Relaxed structures from a DFT study of SiH(CH3)3 adsorbed on Ru(0001) precovered with 5.9 Cl per nm²

They can include metastable forms and reference structures, such as a clean host or a free molecule. Learned potentials proposed many of the starting structures, and made any amorphous part.

A slab (C3Cl6H10Ru64Si), relaxed in rev-vdW-DF2 with the first 32 atoms held:
84
Lattice="10.8425 0 0 -5.4212 9.3898 0 0 0 27.5" pbc="T T F"
Ru 0 1.565 6
Ru 2.711 1.565 6
Ru 5.421 1.565 6
Ru 8.132 1.565 6
Ru -1.355 3.912 6
Ru 1.355 3.912 6
Ru 4.066 3.912 6
Ru 6.777 3.912 6
Ru -2.711 6.26 6
Ru 0 6.26 6
Ru 2.711 6.26 6
Ru 5.421 6.26 6
Ru -4.066 8.607 6
Ru -1.355 8.607 6
Ru 1.355 8.607 6
Ru 4.066 8.607 6
Ru 1.355 0.783 8.138
Ru 4.066 0.783 8.138
Ru 6.777 0.783 8.138
Ru 9.487 0.783 8.138
Ru 0 3.13 8.138
Ru 2.711 3.13 8.138
Ru 5.421 3.13 8.138
Ru 8.132 3.13 8.138
Ru -1.355 5.477 8.138
Ru 1.355 5.477 8.138
Ru 4.066 5.477 8.138
Ru 6.777 5.477 8.138
Ru -2.711 7.825 8.138
Ru 0 7.825 8.138
Ru 2.711 7.825 8.138
Ru 5.421 7.825 8.138
Ru 0.004 1.563 10.264
Ru 2.721 1.564 10.268
Ru 5.433 1.556 10.268
Ru 8.132 1.561 10.258
Ru -1.355 3.913 10.268
Ru 1.361 3.913 10.257
Ru 4.08 3.908 10.277
Ru 6.778 3.921 10.274
Ru 5.418 6.249 10.273
Ru -2.705 6.268 10.27
Ru 0.012 6.266 10.292
Ru 2.706 6.255 10.27
Ru -4.059 8.603 10.257
Ru -1.348 8.594 10.292
Ru 1.35 8.607 10.29
Ru 4.067 8.6 10.269
Ru 1.352 0.766 12.302
Ru 4.1 0.808 12.323
Ru 6.807 0.788 12.329
Ru 9.479 0.792 12.306
Ru 0.016 3.131 12.303
Ru 2.691 3.139 12.318
Ru 5.411 3.108 12.326
Ru 8.135 3.105 12.313
Ru 1.346 5.445 12.327
Ru -1.392 5.487 12.326
Ru 4.058 5.5 12.329
Ru 6.802 5.475 12.328
Ru 2.721 7.783 12.327
Ru 5.445 7.837 12.309
Ru -2.731 7.851 12.331
Ru 0.003 7.823 12.39
Cl 8.246 1.518 14.27
Cl 1.257 3.83 14.272
H -0.009 7.827 14.27
Cl -4.094 8.723 14.27
Cl 4.509 2.11 14.374
Cl -2.727 5.21 14.377
Cl 3.607 6.758 14.382
Si -0.007 7.826 15.864
H -0.355 5.354 16.07
H 2.306 8.761 16.068
H -1.974 9.363 16.069
H 6.493 0.653 16.235
H 1.373 5.783 16.237
H -2.467 7.652 16.24
C 0.348 6.098 16.468
C -1.681 8.383 16.468
C 1.311 8.998 16.467
H 0.236 6.118 17.565
H -1.606 8.473 17.566
H 1.351 8.891 17.564

A slab (C3Cl6H10Ru64Si), relaxed in rev-vdW-DF2 with the first 32 atoms held:
84
Lattice="10.8425 0 0 -5.4212 9.3898 0 0 0 27.5" pbc="T T F"
Ru 0 1.565 6
Ru 2.711 1.565 6
Ru 5.421 1.565 6
Ru 8.132 1.565 6
Ru -1.355 3.912 6
Ru 1.355 3.912 6
Ru 4.066 3.912 6
Ru 6.777 3.912 6
Ru -2.711 6.26 6
Ru 0 6.26 6
Ru 2.711 6.26 6
Ru 5.421 6.26 6
Ru -4.066 8.607 6
Ru -1.355 8.607 6
Ru 1.355 8.607 6
Ru 4.066 8.607 6
Ru 1.355 0.783 8.138
Ru 4.066 0.783 8.138
Ru 6.777 0.783 8.138
Ru 9.487 0.783 8.138
Ru 0 3.13 8.138
Ru 2.711 3.13 8.138
Ru 5.421 3.13 8.138
Ru 8.132 3.13 8.138
Ru -1.355 5.477 8.138
Ru 1.355 5.477 8.138
Ru 4.066 5.477 8.138
Ru 6.777 5.477 8.138
Ru -2.711 7.825 8.138
Ru 0 7.825 8.138
Ru 2.711 7.825 8.138
Ru 5.421 7.825 8.138
Ru 0.018 1.565 10.272
Ru 2.71 1.57 10.304
Ru 5.423 1.56 10.266
Ru 8.131 1.561 10.267
Ru -1.348 3.909 10.267
Ru 1.362 3.906 10.307
Ru 4.056 3.901 10.28
Ru 6.783 3.91 10.252
Ru 0.012 6.239 10.274
Ru -2.7 6.259 10.256
Ru 2.711 6.257 10.267
Ru 5.424 6.264 10.26
Ru -4.064 8.609 10.267
Ru -1.361 8.619 10.274
Ru 1.371 8.61 10.276
Ru 4.068 8.6 10.276
Ru 1.349 0.743 12.348
Ru 4.099 0.803 12.343
Ru 6.744 0.787 12.329
Ru 9.468 0.795 12.305
Ru -0.027 3.124 12.336
Ru 8.144 3.128 12.307
Ru 5.436 3.151 12.306
Ru -1.361 5.495 12.319
Ru 1.386 5.495 12.348
Ru 4.09 5.476 12.314
Ru 6.774 5.466 12.291
Ru -2.7 7.8 12.316
Ru -0.009 7.812 12.286
Ru 2.706 7.797 12.335
Ru 5.442 7.846 12.325
Ru 2.702 3.125 12.4
Cl 5.567 4.741 14.242
Cl 9.352 2.404 14.257
H 2.775 3.195 14.32
Cl -1.54 6.902 14.304
Cl 5.48 0.722 14.388
Cl 2.047 6.7 14.395
Cl -4.873 8.977 14.39
H 0.43 4.507 15.53
H 2.37 0.661 15.854
Si 2.532 3.17 15.9
H 0.082 2.934 16.29
C 0.795 3.767 16.256
H 3.702 5.345 16.401
C 2.816 1.424 16.502
H 3.889 1.209 16.602
H 4.775 3.949 16.722
C 3.74 4.31 16.765
H 0.805 4.247 17.248
H 2.354 1.332 17.5
H 3.428 4.312 17.824

A slab (C3Cl6H10Ru64Si), relaxed in rev-vdW-DF2 with the first 32 atoms held:
84
Lattice="10.8425 0 0 -5.4212 9.3898 0 0 0 27.5" pbc="T T F"
Ru 0 1.565 6
Ru 2.711 1.565 6
Ru 5.421 1.565 6
Ru 8.132 1.565 6
Ru -1.355 3.912 6
Ru 1.355 3.912 6
Ru 4.066 3.912 6
Ru 6.777 3.912 6
Ru -2.711 6.26 6
Ru 0 6.26 6
Ru 2.711 6.26 6
Ru 5.421 6.26 6
Ru -4.066 8.607 6
Ru -1.355 8.607 6
Ru 1.355 8.607 6
Ru 4.066 8.607 6
Ru 1.355 0.783 8.138
Ru 4.066 0.783 8.138
Ru 6.777 0.783 8.138
Ru 9.487 0.783 8.138
Ru 0 3.13 8.138
Ru 2.711 3.13 8.138
Ru 5.421 3.13 8.138
Ru 8.132 3.13 8.138
Ru -1.355 5.477 8.138
Ru 1.355 5.477 8.138
Ru 4.066 5.477 8.138
Ru 6.777 5.477 8.138
Ru -2.711 7.825 8.138
Ru 0 7.825 8.138
Ru 2.711 7.825 8.138
Ru 5.421 7.825 8.138
Ru 0.018 1.565 10.272
Ru 2.71 1.57 10.304
Ru 5.423 1.56 10.267
Ru 8.131 1.561 10.267
Ru -1.348 3.909 10.266
Ru 1.361 3.906 10.307
Ru 4.056 3.901 10.28
Ru 6.783 3.91 10.252
Ru 0.012 6.239 10.274
Ru -2.7 6.259 10.256
Ru 2.711 6.257 10.267
Ru 5.424 6.264 10.261
Ru -4.064 8.609 10.267
Ru -1.361 8.619 10.274
Ru 1.371 8.61 10.276
Ru 4.068 8.6 10.275
Ru 1.35 0.743 12.348
Ru 4.099 0.804 12.343
Ru 6.744 0.787 12.329
Ru 9.468 0.795 12.305
Ru -0.027 3.124 12.336
Ru 8.144 3.128 12.307
Ru 5.436 3.151 12.306
Ru -1.361 5.495 12.319
Ru 1.386 5.495 12.347
Ru 4.09 5.476 12.314
Ru 6.774 5.466 12.291
Ru -2.7 7.8 12.316
Ru -0.009 7.812 12.286
Ru 2.707 7.797 12.335
Ru 5.442 7.846 12.325
Ru 2.702 3.125 12.4
Cl 5.567 4.741 14.242
Cl 9.352 2.401 14.257
H 2.772 3.203 14.32
Cl -1.543 6.9 14.304
Cl 5.481 0.718 14.387
Cl 2.046 6.703 14.395
Cl -4.867 8.975 14.39
H 0.419 4.508 15.517
H 2.356 0.676 15.871
Si 2.527 3.185 15.899
H 0.078 2.942 16.295
C 0.787 3.778 16.251
H 3.69 5.365 16.394
C 2.816 1.442 16.507
H 3.889 1.223 16.59
H 4.766 3.973 16.723
C 3.73 4.331 16.762
H 0.796 4.27 17.237
H 2.371 1.359 17.513
H 3.416 4.337 17.821

A slab (C3Cl6H10Ru64Si), relaxed in rev-vdW-DF2 with the first 32 atoms held:
84
Lattice="10.8425 0 0 -5.4212 9.3898 0 0 0 27.5" pbc="T T F"
Ru 0 1.565 6
Ru 2.711 1.565 6
Ru 5.421 1.565 6
Ru 8.132 1.565 6
Ru -1.355 3.912 6
Ru 1.355 3.912 6
Ru 4.066 3.912 6
Ru 6.777 3.912 6
Ru -2.711 6.26 6
Ru 0 6.26 6
Ru 2.711 6.26 6
Ru 5.421 6.26 6
Ru -4.066 8.607 6
Ru -1.355 8.607 6
Ru 1.355 8.607 6
Ru 4.066 8.607 6
Ru 1.355 0.783 8.138
Ru 4.066 0.783 8.138
Ru 6.777 0.783 8.138
Ru 9.487 0.783 8.138
Ru 0 3.13 8.138
Ru 2.711 3.13 8.138
Ru 5.421 3.13 8.138
Ru 8.132 3.13 8.138
Ru -1.355 5.477 8.138
Ru 1.355 5.477 8.138
Ru 4.066 5.477 8.138
Ru 6.777 5.477 8.138
Ru -2.711 7.825 8.138
Ru 0 7.825 8.138
Ru 2.711 7.825 8.138
Ru 5.421 7.825 8.138
Ru 8.135 1.545 10.275
Ru -0.002 1.568 10.258
Ru 2.71 1.576 10.265
Ru 5.426 1.558 10.269
Ru -1.342 3.919 10.28
Ru 1.361 3.915 10.281
Ru 4.063 3.907 10.273
Ru 6.768 3.916 10.274
Ru -2.702 6.255 10.262
Ru 0.012 6.258 10.291
Ru 2.709 6.253 10.273
Ru 5.427 6.254 10.27
Ru -4.064 8.603 10.263
Ru -1.337 8.594 10.27
Ru 1.357 8.599 10.289
Ru 4.066 8.61 10.272
Ru 1.363 0.772 12.301
Ru 4.044 0.763 12.303
Ru 6.769 0.797 12.328
Ru 9.519 0.806 12.337
Ru -0.001 3.11 12.337
Ru 5.424 3.114 12.325
Ru 8.122 3.116 12.29
Ru 2.729 3.151 12.343
Ru -1.377 5.489 12.341
Ru 1.34 5.471 12.329
Ru 4.076 5.485 12.318
Ru 6.814 5.494 12.328
Ru -2.708 7.843 12.305
Ru 2.733 7.812 12.332
Ru 5.408 7.815 12.313
Ru 0.019 7.82 12.384
H -0.125 8.097 14.177
Cl -2.772 9.383 14.244
Cl 6.608 2.234 14.293
Cl 4.149 7.079 14.274
Cl -0.691 1.982 14.389
Cl -2.728 5.38 14.386
Cl 3.102 3.378 14.63
H 1.654 5.656 14.796
H 0.023 5.151 15.332
C 0.861 5.828 15.548
H 2.463 8.935 15.452
Si 0.326 7.611 15.62
C 1.672 8.774 16.195
H -2.049 7.252 16.345
H 6.668 0.361 16.462
H 1.305 5.526 16.512
C -1.184 7.823 16.704
H -1.469 8.879 16.802
H 2.136 8.343 17.098
H -0.918 7.448 17.707

A slab (C3Cl6H10Ru64Si), relaxed in rev-vdW-DF2 with the first 32 atoms held:
84
Lattice="10.8425 0 0 -5.4212 9.3898 0 0 0 27.5" pbc="T T F"
Ru 0 1.565 6
Ru 2.711 1.565 6
Ru 5.421 1.565 6
Ru 8.132 1.565 6
Ru -1.355 3.912 6
Ru 1.355 3.912 6
Ru 4.066 3.912 6
Ru 6.777 3.912 6
Ru -2.711 6.26 6
Ru 0 6.26 6
Ru 2.711 6.26 6
Ru 5.421 6.26 6
Ru -4.066 8.607 6
Ru -1.355 8.607 6
Ru 1.355 8.607 6
Ru 4.066 8.607 6
Ru 1.355 0.783 8.138
Ru 4.066 0.783 8.138
Ru 6.777 0.783 8.138
Ru 9.487 0.783 8.138
Ru 0 3.13 8.138
Ru 2.711 3.13 8.138
Ru 5.421 3.13 8.138
Ru 8.132 3.13 8.138
Ru -1.355 5.477 8.138
Ru 1.355 5.477 8.138
Ru 4.066 5.477 8.138
Ru 6.777 5.477 8.138
Ru -2.711 7.825 8.138
Ru 0 7.825 8.138
Ru 2.711 7.825 8.138
Ru 5.421 7.825 8.138
Ru -1.349 3.908 10.249
Ru 0.011 1.563 10.265
Ru 2.717 1.552 10.288
Ru 5.42 1.56 10.254
Ru 8.132 1.559 10.271
Ru 1.362 3.899 10.274
Ru 4.076 3.913 10.264
Ru 6.774 3.914 10.278
Ru -2.704 6.26 10.269
Ru -0.002 6.265 10.279
Ru 2.727 6.264 10.269
Ru 5.428 6.256 10.285
Ru -4.051 8.605 10.274
Ru -1.359 8.611 10.289
Ru 1.362 8.604 10.268
Ru 4.068 8.601 10.277
Ru 1.33 0.775 12.333
Ru 4.088 0.798 12.342
Ru 6.758 0.8 12.318
Ru 9.5 0.77 12.311
Ru -0.021 3.134 12.318
Ru 2.714 3.141 12.317
Ru 5.427 3.114 12.32
Ru 8.166 3.145 12.314
Ru -1.354 5.443 12.316
Ru 4.054 5.449 12.329
Ru 1.38 5.461 12.302
Ru 6.789 5.501 12.335
Ru -2.715 7.787 12.345
Ru 0.026 7.826 12.329
Ru 2.667 7.835 12.341
Ru 5.41 7.841 12.319
Cl -0.064 0.119 14.277
Cl 5.451 1.631 14.269
Cl -1.318 3.854 14.277
Cl 2.836 4.589 14.279
Cl -3.507 6.686 14.382
Cl 1.333 7.67 14.383
H 2.945 0.159 15.413
H 1.067 2.598 15.743
C 3.054 0.105 16.508
H -1.377 9.063 16.722
C 1.178 2.53 16.836
H 3.926 2.711 16.786
H -3.13 8.793 16.883
H 0.354 1.904 17.216
H 1.052 3.542 17.25
Si 2.848 1.799 17.298
C 3.011 1.67 19.166
H 3.991 1.259 19.453
H 2.235 1.009 19.582
H 2.907 2.654 19.646
